{"formula": "Co6Zn3Sn2Pb", "sg": "Immm", "xc": "MACE-MPA-0 (machine-learned potential)", "transverse wave speed c_T in a polycrystalline solid [km/s]": 2.288, "Debye temperature from elastic constants [K]": 319.3}
{"formula": "ordered Cs0.5Rb0.5AsF4", "sg": "C2, No. 5", "xc": "r²SCAN", "transverse wave speed c_T in a polycrystalline solid [km/s]": 1.105, "Debye temperature from elastic constants [K]": 136.8}
{"formula": "Sn3Si6C", "sg": "Cm, No. 8", "xc": "PET-MAD-S 1.6 (machine-learned potential)", "transverse wave speed c_T in a polycrystalline solid [km/s]": 3.395, "Debye temperature from elastic constants [K]": 401.4}
{"formula": "HfTi2N", "sg": "Cmmm, No. 65", "xc": "GGA-PBEsol", "transverse wave speed c_T in a polycrystalline solid [km/s]": 3.432, "Debye temperature from elastic constants [K]": 465.5}
{"formula": "BAl3P3Sb", "sg": "Pmm2", "xc": "SG4", "transverse wave speed c_T in a polycrystalline solid [km/s]": 3.170, "Debye temperature from elastic constants [K]": 392.7}
{"formula": "Ag2HgSiS4", "sg": "Pmn21, No. 31", "xc": "GGA-PBEsol", "transverse wave speed c_T in a polycrystalline solid [km/s]": 1.792, "Debye temperature from elastic constants [K]": 216.1}
{"formula": "Pb6Se4S", "sg": "C2, No. 5", "xc": "GGA-PBEsol", "transverse wave speed c_T in a polycrystalline solid [km/s]": 1.409, "Debye temperature from elastic constants [K]": 153.0}
{"formula": "CuPt3", "sg": "Pmmm, No. 47", "xc": "GGA-PBEsol", "transverse wave speed c_T in a polycrystalline solid [km/s]": 1.872, "Debye temperature from elastic constants [K]": 259.6}
{"formula": "Ni9CuAg2", "sg": "C2/m, No. 12", "xc": "EAM (force field)", "transverse wave speed c_T in a polycrystalline solid [km/s]": 2.207, "Debye temperature from elastic constants [K]": 320.0}
{"formula": "RbNaIn2Br4", "sg": "P2/m", "xc": "GGA-PBEsol", "transverse wave speed c_T in a polycrystalline solid [km/s]": 1.328, "Debye temperature from elastic constants [K]": 136.7}
{"formula": "RbTlTeSe4", "sg": "Cm, No. 8", "xc": "GGA-PBEsol", "transverse wave speed c_T in a polycrystalline solid [km/s]": 1.334, "Debye temperature from elastic constants [K]": 143.4}
{"formula": "ordered In0.5Al1.5NP", "sg": "Cm, No. 8", "xc": "GGA-PBEsol", "transverse wave speed c_T in a polycrystalline solid [km/s]": 3.473, "Debye temperature from elastic constants [K]": 461.4}
{"formula": "ordered Ta0.5Nb3.5Al0.5Ga0.5Ge", "sg": "P1, No. 1", "xc": "PET-MAD-S 1.6 (machine-learned potential)", "transverse wave speed c_T in a polycrystalline solid [km/s]": 3.405, "Debye temperature from elastic constants [K]": 437.0}
{"formula": "ordered Ge0.1Si0.9", "sg": "R3m, No. 160", "xc": "GGA-PBEsol", "transverse wave speed c_T in a polycrystalline solid [km/s]": 4.772, "Debye temperature from elastic constants [K]": 576.9}
{"formula": "Ge6S2Te3Se", "sg": "Cm, No. 8", "xc": "r²SCAN", "remark": "doubtful: it relaxed to a cell whose proportions differ from the given one's by over 8%", "transverse wave speed c_T in a polycrystalline solid [km/s]": 1.758, "Debye temperature from elastic constants [K]": 198.0}
{"formula": "ordered Ba0.25Sr0.5Ca0.25O", "sg": "Cmmm, No. 65", "xc": "MACE-MPA-0 (machine-learned potential)", "transverse wave speed c_T in a polycrystalline solid [km/s]": 3.240, "Debye temperature from elastic constants [K]": 410.8}
{"formula": "BeZnS2", "sg": "Pmn21, No. 31", "xc": "SG4", "transverse wave speed c_T in a polycrystalline solid [km/s]": 3.625, "Debye temperature from elastic constants [K]": 472.5}
{"formula": "InAsO4", "sg": "Cmmm, No. 65", "xc": "r²SCAN", "transverse wave speed c_T in a polycrystalline solid [km/s]": 3.773, "Debye temperature from elastic constants [K]": 563.8}
{"formula": "MgAs2O6", "sg": "C2/m, No. 12", "xc": "HSE", "transverse wave speed c_T in a polycrystalline solid [km/s]": 3.086, "Debye temperature from elastic constants [K]": 436.9}
{"formula": "Be4CdSSe4", "sg": "Imm2", "xc": "GGA-PBEsol", "transverse wave speed c_T in a polycrystalline solid [km/s]": 3.063, "Debye temperature from elastic constants [K]": 385.3}
{"formula": "CdAl2GeSbAs3", "sg": "Cm, No. 8", "xc": "GGA-PBEsol", "transverse wave speed c_T in a polycrystalline solid [km/s]": 2.550, "Debye temperature from elastic constants [K]": 288.6}
{"formula": "Ba3Sr2N2S2", "sg": "Cm, No. 8", "xc": "SevenNet-0+D3(BJ) (machine-learned potential)", "transverse wave speed c_T in a polycrystalline solid [km/s]": 1.832, "Debye temperature from elastic constants [K]": 199.1}
{"formula": "Cd4Hg2S3Te2Se", "sg": "Cm", "xc": "PET-OMAD-S (machine-learned potential)", "transverse wave speed c_T in a polycrystalline solid [km/s]": 1.516, "Debye temperature from elastic constants [K]": 166.7}
{"formula": "NiRhSi4", "sg": "P4/mmm, No. 123", "xc": "PET-OMAD-S (machine-learned potential)", "transverse wave speed c_T in a polycrystalline solid [km/s]": 3.157, "Debye temperature from elastic constants [K]": 439.2}
{"formula": "Mo2RhNi", "sg": "Pmmm, No. 47", "xc": "GGA-PBEsol", "transverse wave speed c_T in a polycrystalline solid [km/s]": 3.462, "Debye temperature from elastic constants [K]": 482.8}
{"formula": "Al4NP3", "sg": "P-4m2, No. 115", "xc": "GGA-PBEsol", "transverse wave speed c_T in a polycrystalline solid [km/s]": 4.485, "Debye temperature from elastic constants [K]": 575.2}
{"formula": "ScMoN3", "sg": "Cmcm", "xc": "r²SCAN", "transverse wave speed c_T in a polycrystalline solid [km/s]": 3.684, "Debye temperature from elastic constants [K]": 535.1}
{"formula": "ordered CuGaSe0.5S0.5Te", "sg": "C2, No. 5", "xc": "GGA-PBEsol", "transverse wave speed c_T in a polycrystalline solid [km/s]": 2.260, "Debye temperature from elastic constants [K]": 263.9}
{"formula": "Sc2Ni5RhB4", "sg": "Cmmm, No. 65", "xc": "HSE", "transverse wave speed c_T in a polycrystalline solid [km/s]": 4.180, "Debye temperature from elastic constants [K]": 629.3}
{"formula": "Al6P5As", "sg": "P-4m2, No. 115", "xc": "GGA-PBEsol", "transverse wave speed c_T in a polycrystalline solid [km/s]": 4.141, "Debye temperature from elastic constants [K]": 498.9}
{"formula": "ordered In0.4Al0.6P0.8Sb0.2", "sg": "Cm, No. 8", "xc": "GGA-PBEsol", "transverse wave speed c_T in a polycrystalline solid [km/s]": 3.037, "Debye temperature from elastic constants [K]": 350.5}
{"formula": "HfGeO4", "sg": "Cmmm, No. 65", "xc": "GGA-PBEsol", "transverse wave speed c_T in a polycrystalline solid [km/s]": 3.808, "Debye temperature from elastic constants [K]": 569.6}